Within AMSET without the carriers' screening of phonons (r²SCAN's bands fitted to HSE06's, with spin-orbit coupling), Mg5Te4S (#82) (temperature: 600, bands: hse06, carriers: electrons, doping: 19) is found to have an AMSET-predicted Seebeck coefficient α at 600 K for 10¹⁹ cm⁻³ electron doping of -210 μV/K, a (S²σ)_max (n-type, T = 600 K, AMSET) of 7.4 μW/(cm K²), a maximum n-type power factor along the best axis at 600 K (AMSET) of 7.5 μW/(cm K²), a ratio of the maximum n-type power factor along the best axis to the worst-axis power factor at the same carrier concentration (AMSET, 600 K) of 1.0 and a ZT at optimal n-type doping (T = 600 K, assumed κ_L) of 0.24.
Within AMSET (r²SCAN's bands fitted to HSE06's, with spin-orbit coupling), Mg3CdTe4 (P-4m2) (temperature: 600, bands: hse06, carriers: electrons, doping: 19) is found to have an AMSET-predicted Seebeck coefficient α at 600 K for 10¹⁹ cm⁻³ electron doping of -180 μV/K.
Within AMSET without the carriers' screening of phonons (r²SCAN's bands fitted to HSE06's, with spin-orbit coupling), Cu2ZnSiSe2S2 (#7) (temperature: 600, bands: hse06, carriers: electrons, doping: 19) is found to have an AMSET-predicted Seebeck coefficient α at 600 K for 10¹⁹ cm⁻³ electron doping of -198 μV/K, a (S²σ)_max (n-type, T = 600 K, AMSET) of 7.4 μW/(cm K²), a maximum n-type power factor along the best axis at 600 K (AMSET) of 10.0 μW/(cm K²), a ratio of the maximum n-type power factor along the best axis to the worst-axis power factor at the same carrier concentration (AMSET, 600 K) of 2.7 and a ZT at optimal n-type doping (T = 600 K, assumed κ_L) of 0.34.
Within AMSET without the carriers' screening of phonons (r²SCAN's bands fitted to HSE06's, with spin-orbit coupling), the mercury beryllium telluride HgBeTe2 (#122) is found to have an AMSET-predicted Seebeck coefficient α at 600 K for 10¹⁹ cm⁻³ electron doping of -388 μV/K, a Fröhlich scattering rate for electrons in the pristine material at 600 K of 132.7 per ps, a relative contribution of polar optical phonons to electron scattering in the pure crystal at 600 K of 91 % and an electrical conductivity σ calculated with AMSET for 10¹⁹ cm⁻³ electron doping at 600 K of 52 S/cm.
the zinc beryllium sulfide Zn3BeS4 (#121) (temperature: 600, bands: hse06, carriers: electrons, doping: 19) was studied in AMSET without the carriers' screening of phonons (r²SCAN's bands fitted to HSE06's, with spin-orbit coupling), where its AMSET-predicted Seebeck coefficient α at 600 K for 10¹⁹ cm⁻³ electron doping equals -229 μV/K, its (S²σ)_max (n-type, T = 600 K, AMSET) equals 10.5 μW/(cm K²), its maximum n-type power factor along the best axis at 600 K (AMSET) equals 11.9 μW/(cm K²), its ratio of the maximum n-type power factor along the best axis to the worst-axis power factor at the same carrier concentration (AMSET, 600 K) equals 1.1 and its ZT at optimal n-type doping (T = 600 K, assumed κ_L) equals 0.25.